Computed values

r²SCAN predicts that ZrTiS2 (Pmmn) (2 + 2 superlattice) has an average bond length from Zr to its 6 closest atoms of 2.603 Å.